Q: What does PBEsol ΔSCF on r2SCAN+rVV10 geometries give for an O atom (in C3H11HfO6Ti; bonded to Ti and Hf; accepting an H bond from O) of the adsorbed product of the step Hf-O-H* + Ti(OMe)4 → Hf-O-Ti(OMe)3* + MeOH (earlier: HfCl4 binds at O-H and loses Cl as HCl, then H2O replaces the grafted group's Cl with OH, releasing HCl (three times)) on α-cristobalite SiO2(101) with 4.9 Q³ silanols/nm² (0.61 nm⁻² coverage) (remark: its lab check passed, but had no case like this; the product may have lower forms)?
A: The O 1s binding energy (referenced to the vacuum level of the adsorbate-free surface, calibrated to one measured line) is 536.23 eV and the ΔBE(O 1s) vs. the substrate peak is -1.71 eV.